crystal  symmetry  method  bulk modulus [GPa]
BaPdPb3 intermetallic  I4mm  DFT-PBEsol  54